Calculated properties

* an O vacancy near the interface of amorphous La2O3 on amorphous SiO2, 1.2 Å into the amorphous SiO2 from interface 1, total charge 0, reaction: Si-Si + H2 → Si-H + H-Si: RPBE (remark: one path at one site in one model; may include a change elsewhere in the stack; not checked against measurements) initial-state energy relative to the isolated neutral site and gas-phase H2 0.15 eV, apparent reaction barrier measured from the isolated neutral site and gaseous H2 2.38 eV, formation energy of the final state from the neutral site and gas-phase H2 0.18 eV